Cu₂₄AsSe₉S₂ (P1, #1); DFT (r2SCAN); states at Fermi level: 0.16 per eV per atom
TiGeTe (P4/nmm); DFT (r2SCAN); states at Fermi level: 0.301 per eV per atom